PBEsol predicts that rock-salt NbC (Fm-3m) has a transverse optical phonon frequency at the Γ point of 541 cm-1. Experimentally, it has a zone-centre TO phonon of 17 THz (zone-centre optical mode, TO and LO not distinguished). PBEsol gives cubic strontium fluoride a transverse optical phonon frequency at the Γ point of 213 cm-1. In the lab, it shows a zone-centre TO phonon of 225 cm⁻¹ (fluorite, 80 K). revPBE predicts that rock-salt CoO (Fm-3m) (remark: the mean of the levels into which its lower symmetry splits it) has a transverse optical phonon frequency at the Γ point of 327 cm-1. When it is measured, the zone-centre TO phonon is 347 cm⁻¹ (rock-salt, neutron scattering). PET-OMAD, harmonic, on a structure that the potential relaxed and DFT didn't predicts that c-boron phosphide has a transverse optical phonon frequency at the Γ point of 793 cm-1. Experimentally, BP (F-43m) has a zone-centre TO phonon of 799 cm⁻¹ (zincblende).